DFT results

RhV8 in I4/mmm, tetragonal, neutral Va_V (next to 2 Rh and 6 V), 27-atom supercell, Rh-rich conditions | MACE-MPA-0 (machine-learned potential) | formation energy E_f 2.34 eV
SrLa2P2N6 in P-1, neutral N vacancy (site 3 of 3), 33-atom cell, from the pure elements | r²SCAN+D4 | formation energy E_f 2.97 eV
GaNiRuMg in Pmmm, orthorhombic, neutral Ru_Mg, 32-atom simulation cell, with respect to the elemental phases | r²SCAN+rVV10 | formation energy E_f 0.85 eV
Pb5SSe3Te in I4mm, tetragonal, neutral v_Pb (next to 1 S and 5 Se), 30-atom simulation cell, with respect to the elemental phases | DFT-LDA | formation energy E_f 2.20 eV